LaSb(100) grown on TiGa₃(001), coincidence cell 3 by r2SCAN+rVV10 → ideal work of separation 1.56 J m⁻², shortest nearest-neighbor distance across the interface 2.68 Å, contact potential difference Φ(film) − Φ(substrate) -0.355 eV
PtSTe/Mo₀.₅W₀.₅S₂ bilayer by r2SCAN+rVV10 → adhesion energy 16.2 meV/Å^2, separation between the two sheets 3.65 Å, interface dipole potential step -0.112 eV
Zr₂Ni(101) grown on Zr(0001) by r2SCAN+rVV10 → ideal work of separation 3.30 J m⁻², shortest nearest-neighbor distance across the interface 2.55 Å, contact potential difference Φ(film) − Φ(substrate) -0.794 eV
ZnSnAs₂(110)/CuInSe₂(110) heterointerface by r2SCAN+rVV10 with HSE06 band edges → ΔEv (film relative to the substrate) 0.368 eV, ΔEc (film relative to the substrate) 0.270 eV
GeH/BiTeBr bilayer by r2SCAN+rVV10 (remark: unreliable, as it has next to no gap) → adhesion energy 7.11 meV/Å^2, separation between the two sheets 2.64 Å, interface dipole potential step 0.0160 eV
Au(111) grown on SrAg₅(0001) by r2SCAN+rVV10 → ideal work of separation 2.34 J m⁻², shortest nearest-neighbor distance across the interface 2.83 Å, contact potential difference Φ(film) − Φ(substrate) 1.65 eV
TiN(100) grown on InSe(0001) [P-6m2] by r2SCAN+rVV10 (remark: this method failed a lab check: work of separation) → ideal work of separation 0.520 J m⁻²
LiGaO₂(010)/Au(111) interface by r2SCAN+rVV10 → separation between the metal and substrate slabs 2.23 Å